| Formula | Symmetry | Theory | States at the Fermi level [per eV per atom] |
|---|---|---|---|
| Sn$_{7}$In$_{5}$ | Pmm2 | r2SCAN | 0.49 |
| Nb3Se5 | P1 | r2SCAN | 0.070 |
| Zn$_{4}$Y | I4/mmm | r2SCAN | 0.47 |
| AlZnLaCa | F$\bar{4}$3m | r2SCAN | 0.41 |
| Al$_{12}$Fe | Im$\bar{3}$ | r2SCAN | 0.21 |
| Ag3Br4 | I41/amd | r2SCAN+rVV10 | 0.73 |
| CaLaPdGe2 | C2/m | r2SCAN | 0.41 |
| Pd$_{6}$BP | R$\bar{3}$ | r2SCAN | 0.47 |
| Cd$_{2}$AuAg | Fm$\bar{3}$m | r2SCAN | 0.24 |
| Cu$_{3}$RhTi$_{8}$ | P4/mmm | r2SCAN | 0.42 |
| Bi$_{2}$Pt$_{2}$Y$_{7}$ | Imm2 | r2SCAN | 0.73 |
| La2InAl2 | P4/mbm | r2SCAN | 0.93 |
| SrMg2Pt | Cmcm | r2SCAN | 0.54 |
| Zn$_{11}$CuMg$_{17}$ | Cm | r2SCAN | 0.32 |
| Nb$_{5}$C$_{2}$ | C2/c | r2SCAN | 0.55 |
| Al$_{5}$RhCo$_{4}$ | P4/mmm | r2SCAN | 0.24 |
| AuAg$_{3}$Pd$_{2}$ | Cmmm | r2SCAN | 0.30 |
| triuranium silicide | Pm$\bar{3}$m | r2SCAN | 1.68 |
| full-Heusler GaFeCo$_{2}$ | - | r2SCAN | 0.34 |
| W$_{3}$PaRb$_{2}$O$_{12}$ | R$\bar{3}$m | r2SCAN | 0.35 |
| Sn$_{4}$Au$_{3}$Ba | P4/mmm | r2SCAN | 0.37 |
| Cu$_{3}$Ca$_{2}$Si | Cm | r2SCAN | 0.44 |
| Ta3NbZn8 | P3m1 | r2SCAN | 0.32 |
| RhSrBaO$_{3}$ | C2/m | r2SCAN | 0.16 |
| Ti5Nb2Pt | I4/mmm | r2SCAN | 1.26 |
| AuCuSb$_{3}$ | P$\bar{6}$c2 | r2SCAN | 0.41 |
| Mo$_{3}$Hf | Immm | r2SCAN | 0.58 |
| SrPtZn4 | P-6m2 | r2SCAN | 0.51 |
| Al$_{11}$RuCa | C2/m | r2SCAN | 0.38 |
| ZnGa6Sn | P-1 | r2SCAN | 0.33 |
| Hf4MnN2 | Cmcm | r2SCAN | 0.39 |
| ZnNi$_{2}$Ba$_{2}$ | Immm | r2SCAN | 0.78 |